DFT results

| Formula | Symmetry | Case | Functional | Remark | Result | experiment |
|---|---|---|---|---|---|---|
| Be3Cd4Si3O12Se | P-43n | - | r²SCAN | signs depend on the cell's orientation | piezoelectric stress coefficient (e14) 0.19 C/m² | - |
| Ba3B2Se6 | C2/m | - | r²SCAN+rVV10 | - | highest phonon frequency 764 cm-1; highest longitudinal phonon frequency at gamma 761 cm-1; mean phonon frequency 197 cm-1; Debye temperature of the mean phonon frequency 377 K; widest phonon gap 260 cm-1; zero point energy 36.6 meV/atom | - |
| LaSc3S6 | P21/m | holes | HSE06 + SOC | - | Seebeck coefficient at 900 K (doping 1e+18 per cm³) 583 μV/K; Seebeck coefficient at 900 K (doping 1e+19 per cm³) 385 μV/K; Seebeck coefficient at 900 K (doping 1e+20 per cm³) 194 μV/K; Seebeck coefficient at 900 K (doping 1e+21 per cm³) 52 μV/K | - |
| K2TiF6 | P63mc | electrons | r²SCAN + SOC | The electrons are so heavy that they may hop rather than move in bands, which the calculation assumes | highest power factor over relaxation time (300 K) 4.4 ×10¹⁰ W/(m K² s); highest power factor over relaxation time (600 K) 2.9 ×10¹⁰ W/(m K² s); highest power factor over relaxation time (900 K) 2.1 ×10¹⁰ W/(m K² s) | - |
| PdP2O6 | Pmna | T = 600 K | r²SCAN | - | median free path (heat carriers) 19 nm; median speed (heat carriers) 2.8 km/s; median lifetime (heat carriers) 6.7 ps | - |
| Cu2Bi2YO4Se2 | I4/mmm | - | r²SCAN+rVV10 | - | energy of formation -1.58 eV/atom | - |
| InCu3O6 | Cmmm | - | r²SCAN | may be too low, without LO-TO splitting | highest phonon frequency 726 cm-1 | - |
| MgS | R3m | - | HSE | - | electronic permittivity 3.73; refractive index 1.93; birefringence 0.011; reflectance below the gap 0.101; electronic polarisability 5.16 Å³ per formula unit | MgS (halite structure, Fm-3m): refractive index 2.27 (at 589 nm); MgS (rock-salt, Fm-3m): electronic permittivity 5.11 |